Formula & Case & Theory & Remark & E$_t$ − E$_v$ (0/-1), Si$_{0.75}$Ge$_{0.25}$ [eV] & E$_c$ − E(0/-1), Si$_{0.75}$Ge$_{0.25}$ [eV] & 0/-1 CTL referenced to the VBM of amorphous SiO$_2$ [eV] & Conduction band minimum of amorphous SiO$_2$ minus the (0/-1) charge transition level [eV] \\
\hline
germanium vacancy close to the interface between SiO$_2$ and Si$_{0.75}$Ge$_{0.25}$(001) strained to the Si lattice constant & at a depth of 4.7 Å in the Si$_{0.75}$Ge$_{0.25}$ from interface 2, with 1 Ge + 3 Si as nearest neighbors & HSE06 & one site in one model; a nearby site is lower; a lower state of another sort isn't counted; the defect moves or rebonds away from this site; not converged with the cell's size; this method missed its lab check & 0.26 & 0.65 & 4.67 & 2.80 \\